SrCaZnN2 [I4mm, #107] by r2SCAN → single-axis rms displacement u_rms (Sr, 298 K) 0.079 Å, single-axis rms displacement u_rms (Ca, 298 K) 0.093 Å, single-axis rms displacement u_rms (Zn, 298 K) 0.088 Å, single-axis rms displacement u_rms (N, 298 K) 0.096 Å